Computed values

TaPdCu [P-6m2] by MACE-MPA-0 (machine-learned potential) -> modulus of rigidity (Hill average) 63.04 GPa, E_Hill 170.4 GPa, elastic stiffness coefficient c11 316.0 GPa, elastic stiffness coefficient c12 166.2 GPa, elastic stiffness coefficient c13 97.97 GPa, elastic stiffness coefficient c33 364.8 GPa